DFT results

At the transition-state theory on optB88-vdW//r2SCAN+rVV10 level, the reaction O-H* + Ru(tmm)(CO)3 → O-Ru(CO)3(tmm·H)* (Ru(tmm)(CO)3 = tricarbonyl(trimethylenemethane)ruthenium) at a full inhibitor layer of (tert-butyl)(dimethylamino)dimethylsilane (bound by SiMe2(tBu)(NMe2) + H* → SiC6H15* + C2H7N; 2.1 per nm²), less one molecule per cell, on non-crystalline SiO₂ with 4.1 surface OH groups per square nanometer (1.45 nm² supercell, gas pressure 10 Pa) (remark: not checked against measurements; from a constrained structure, not a true saddle; one patch of a glass that a learned potential made; the product can fall back, so it assumes a further step that takes 1 s; the slab has a lower form; with estimated vibrations) shows a log10 of the net rate per site in s⁻¹, ignoring competing reactions (150 °C) of -7.4, a log10 of the net rate per site in s⁻¹, ignoring competing reactions (250 °C) of -8.8 and a log10 of the net rate per site in s⁻¹, ignoring competing reactions (350 °C) of -9.7.

At the HSE06 on r2SCAN geometries level, an O atom (bonded to 1 In and 2 Ga; 2.74 Å from the defect) (the lower in coupling of 2 such) at an O vacancy (charge 0; the missing O was bonded to 1 In and 2 Ga; nearest metals Ga at 1.5 Å, Ga at 1.6 Å, In at 2.3 Å, In at 3.5 Å and Ga at 3.6 Å) in a-InGaO (In:Ga = 1:1) (remark: such values missed their lab check; a learned potential made the glass; includes a lasting rearrangement of the glass) shows a quadrupole coupling C_Q of ¹⁷O of 4.37 MHz.

According to r2SCAN+rVV10, a free-standing TiO₂(100) thin film (rutile, P42/mnm, 6 cation layers) (2×2 slab model with a 54 Å² cross section, 3 H₂O added to each of its two faces) (remark: not checked against measurements; sensitive to the arrangement of H; the k-mesh can miss a band edge) has an electron affinity (from the bulk band edge, mean of both faces) of 4.31 eV.

According to HSE06, V_O filled by one H in amorphous InGaZnO₄ (cooling rate = 3 K/ps) (mean over 3 sites with 1 In + 1 Ga + 2 Zn around the site, Fermi level at the conduction band minimum, against ½O2 and ½H2) (remark: a learned potential made the glass; not checked against measurements) has a formation energy (charge +1) of 3.24 eV.

At the harmonic transition-state theory on r2SCAN+rVV10//rev-vdW-DF2 level, the reaction CO2* → CO* + O* on Mo(110) precovered with 7.1 CO per nm² (1.12 nm² cell) (remark: the same calculation in rev-vdW-DF2 missed its lab check on clean surfaces' barriers; no saddle, as the path falls straight to the products) shows a log10 of the forward rate constant in s⁻¹ (200 °C) of 12.4, a log10 of the forward rate constant in s⁻¹ (300 °C) of 12.6, a log10 of the forward rate constant in s⁻¹ (400 °C) of 12.8 and a log10 of the backward rate constant in s⁻¹ (300 °C, per site at unit coverages) of -3.0.

At the r2SCAN+rVV10 level, OH-bearing a-Al₂O₃ + 0.9 HF(ads)/nm² in a rearranged geometry (cell area 1.11 nm²) (remark: a rebuilt layer, which a real surface needn't reach; from a provisional projection; one patch of a glass that a learned potential made) shows a mean H-O ICOHP (added H bonded to 1 O) of -9.00 eV and a mean H-O bond order ICOBI (added H bonded to 1 O) of 0.69.

At the ωB97X-D3(BJ) level, the gas-phase reaction HfCp2Cl2 + C6H5OH → Hf(OC6H5)Cp2Cl + HCl (second reactant: a molecular model of a phenolic hydroxyl; surface modeled: an oxidised carbon mask, or a resist) shows a Hf-O distance (new bond in the first product) of 1.98 Å, a Hf-O Mayer bond order (new bond in the first product) of 0.95, a Hirshfeld charge on the Hf in the first product of 0.57 e, a H-Cl distance (new bond in the second product) of 1.28 Å and a H-Cl Mayer bond order (new bond in the second product) of 0.99.

At the r²SCAN level, the O-Zr pair (Oᵢ–Zr_Hf) in baddeleyite-type hafnium(IV) oxide (charge +2, C1 symmetry, atom: the defect's O, with 2 O and 2 Hf as neighbours) shows an on-site force constant (stiffest axis, with all other atoms held) of 23.3 eV/Å², an on-site force constant (middle axis, with all other atoms held) of 14.0 eV/Å² and an on-site force constant (softest axis, with all other atoms held) of 7.10 eV/Å².

According to r2SCAN-D4//ωB97X-D3(BJ), the gas-phase dissociative electron attachment e⁻ + ZnEt(iPr) → Zn(iPr) + C2H5⁻ (remark: not checked against measurements) has a thermochemical threshold energy at 0 K of 2.91 eV.

At the r2SCAN with semicore states level, a Ga atom (bonded to 4 O at 1.80 to 1.86 Å) (the lower in coupling of 2 such) in non-crystalline In–Ga–Zn oxide with [In]:[Ga]:[Zn] = 1:3:2 (defect-free, melt-quenched sample 4) (remark: such values missed their lab check; a learned potential made the glass) shows a quadrupole coupling C_Q of ⁷¹Ga of -14.4 MHz.

At the r2SCAN+rVV10 level, a shorted capacitor of tetragonal (P4mm) BaTiO3 (001) between RuO2-ended SrRuO3(001) electrodes (17 cation planes thick, ending in BaO, cubic perovskite SrRuO3 strained to fit the film, abrupt single-domain model, with La in place of all the outermost cations at its top interface, polarized away from the top interface) (remark: not checked against measurements; sensitive to spin; a band edge is near the Fermi level in r2SCAN+rVV10, so carriers may spill into the film) shows an electric displacement field in the film's middle of 31.3 μC/cm².

At the r²SCAN level, slip by 1/6[112̄] on the (111) plane in indium monoarsenide (F4̄3m) (glide set, 3% normal extension of the slip plane, enthalpy-type fault energy at the fixed normal stress this strain produces) (remark: not checked against measurements) shows a unstable stacking fault energy (relaxed only along the normal) of 954 mJ/m², a fraction of the slip at the energy's maximum (relaxed only along the normal) of 0.5, a greatest restoring stress (relaxed only along the normal) of 12.43 GPa and a fault energy after the whole slip (relaxed only along the normal) of 29.1 mJ/m².

At the LDA on PBEsol geometries level, P randomly substituted for Ru in elemental ruthenium (P6₃/mmc) (6.2 defects per 100 lattice sites) shows a density of states at the Fermi level of 0.80 states/(eV atom).

According to HSE06 on r2SCAN geometries, a Ga atom (bonded to 5 O; 3.88 Å from the defect) at interstitial H (charge -1; as H on metal; nearest metals Ga at 1.7 Å, In at 2.0 Å, Ga at 3.1 Å, Ga at 3.2 Å and Ga at 3.2 Å) in amorphous In-Ga oxide (In:Ga = 1:5) (remark: such values missed their lab check; a learned potential made the glass; usually not the lowest form at this charge; includes a lasting rearrangement of the glass) has a quadrupole coupling C_Q of ⁷¹Ga of 21.3 MHz.

At the r2SCAN+rVV10 level, the reaction Mo(CO)6 → Mo(CO)5* + CO on amorphous Si2N2O with 1.7 NH2, 3.4 OH and 3.4 NH per nm² (1.18 nm² cell) (remark: not checked against measurements; its edge-sharing tetrahedra may be unusually reactive; one patch of a glass that a learned potential made; the slab has a lower form) shows a reaction energy (from the separated reactants to the adsorbed products) of 0.11 eV, a reaction energy (from the separated reactants to the separated products) of 0.31 eV and a desorption energy of the gaseous product of 0.20 eV.

According to B3LYP-D4/C-PCM, the aqueous oxidation of the Ge-Ge bond of Ge(GeH3)(OH)2-GeH3 (a cluster model of germanium) by Cl2 (3 further explicit waters, etchant at 1 mol/L, one-step oxidation) (remark: this method missed its lab check; ωB97M-V's barriers for Ge and SiGe are far above those from measured etch rates) has a Gibbs energy rise at 25 °C (between the two points that set ωB97M-V's barrier) of 62.3 kJ/mol.

At the RPBE//rev-vdW-DF2 level, the reaction Al(acac)Cl2* → AlCl2* + acac* on Al-terminated θ-CuAl2(001) (acac: acetylacetonate) (remark: DFT didn't follow the whole path) shows an energy of the transition state relative to the gas-phase reactant of 0.61 eV.

According to ωB97M-V//ωB97X-D3(BJ), the gas-phase dissociative electron attachment e⁻ + GeCl3(OiPr) → GeCl3 + OiPr⁻ (remark: not checked against measurements) has a thermochemical threshold energy at 0 K of 1.96 eV.

At the harmonic transition-state theory on rev-vdW-DF2 level, the reaction O2* → 2 O* on Ru/Si-terminated CsCl-type RuSi(110) precovered with 13.4 O per nm² (A = 0.97 nm²) (remark: this method missed its lab check on clean surfaces' barriers; the surface itself rearranges; the layer rearranges into a higher form than its reference, and a lower one may exist; an adsorbed state may be short-lived; it may split as it lands; the layer has a lower arrangement that the search missed; may include a further rebuilding of the surface; the path may rise further; only an estimate, as no saddle converged) shows a log10 of the forward rate constant in s⁻¹ (200 °C) of 11.3, a log10 of the forward rate constant in s⁻¹ (300 °C) of 11.6 and a log10 of the forward rate constant in s⁻¹ (400 °C) of 11.8.

According to unimolecular rate theory on CCSD(T)//PBE0-D3(BJ), gaseous cyclo[CH(CH2CH3)CH2CH2CH2CH2] (10 Pa in 100 Pa of N2) (remark: the same calculation in ωB97M-V missed its lab check on main-group rates; faster routes may be missing) has a log10 of an upper bound on the total one-step unimolecular decomposition rate in s⁻¹ (100 °C) of -29.5, a log10 of an upper bound on the total one-step unimolecular decomposition rate in s⁻¹ (200 °C) of -18.9, a log10 of an upper bound on the total one-step unimolecular decomposition rate in s⁻¹ (300 °C) of -12.1, a log10 of an upper bound on the total one-step unimolecular decomposition rate in s⁻¹ (400 °C) of -7.2 and a temperature at which an upper bound on the total one-step unimolecular decomposition rate reaches 0.01 s⁻¹ of 555 °C.

At the B3LYP-D4/C-PCM with 12 explicit outer waters level, [MoF(OH)₅]²⁻(aq) (oct., spin mult. 3) shows a mean bond length from Mo to F of 2.048 Å, a mean bond length from Mo to hydroxide of 2.036 Å, a number of hydrogen bonds donated to the outer waters of 5 and a number of hydrogen bonds accepted from the outer waters of 9.

According to ωB97X-D3(BJ), gaseous AlMe2(CF3)⁺ (doublet, cation of: dimethyl(trifluoromethyl)aluminium) has a Hirshfeld charge on the Al atom of 0.78 e, a Hirshfeld charge on each methyl ligand of -0.02 e, a Hirshfeld charge on the trifluoromethyl ligand of 0.25 e, a Hirshfeld spin population on the Al atom of 0.11, a Hirshfeld spin population on each methyl ligand of 0.04 and a Hirshfeld spin population on the trifluoromethyl ligand of 0.82.

At the r2SCAN+rVV10 level, La-substituted wurtzite AlN (16.7% cation-site substitution) ((0001) film, biaxial strain ε = 0%, one quasi-random cation arrangement in an Al₄₀La₈N₄₈ cell) (remark: the same calculation in HSE06 missed its lab check) shows a calculated band gap (counting any defect levels) of 2.82 eV.

At the optB88-vdW//rev-vdW-DF2 level, the reaction CHNH* → HCN* + H* on Al/Ir-terminated IrAl(110) (remark: not checked against measurements) shows a reaction energy (each species adsorbed separately) of 0.33 eV.